First-principles data

Task: estimate the PET-OMAD-S (machine-learned potential) result for Pb3C2Ge [P3m1].
Answer: Hill-averaged shear modulus GH 19.09 GPa, VRH-averaged elastic modulus E 51.99 GPa, C11 85.72 GPa, C12 45.47 GPa, C13 52.28 GPa and C33 93.10 GPa

Q: What does PBE+D3 give for Cd2 Mg1 Te3 [P3m1, no. 156]?
A: The ΔEf is -0.57 eV atom⁻¹.

Task: estimate the PBEsol result for As2 Ba3 Ca1 O1 [P4/mmm, no. 123] (on the lattice of Ba3CaP2O).
Answer: electronic DOS in a window of about ±0.2 eV centered on the Fermi energy 0.232 states/eV per atom

Q: What does PBEsol give for BeCe2As2Te [P-6m2] (at 3 GPa)?
A: The atomic volume is 28.9 Å³/atom.

Task: estimate the r2SCAN result for Al1 N3 Y2 [Immm, no. 71].
Answer: speed of sound (shear waves, polycrystal) 4.248 km s⁻¹ and θD from the mean sound velocity 602.8 K

Task: estimate the AM05 result for C1 N1 Ti1 V1 [P4/mmm, no. 123].
Answer: computed band gap Eg 0.00 eV

Task: estimate the r2SCAN result for Co3 Mn1 [P-6m2, no. 187] (remark: doubtful: it includes the strain energy of another functional's geometry).
Answer: ΔEf 0.12 eV atom⁻¹

Task: estimate the PET-MAD-S 1.6 (machine-learned potential) result for Ba3 Hf1 O9 Ti2 [P4/mmm, no. 123] (at 15 GPa).
Answer: atomic volume 12.4 Å³/atom